First-principles data

Zr<sub>5</sub>Mn<sub>4</sub>Cu [P4/mmm]; r²SCAN with spin–orbit coupling; orbital contribution to the Cu magnetic moment with spins oriented along the c axis: 0.002 μB; orbital magnetic moment of copper with spins along the a axis: 0.005 μB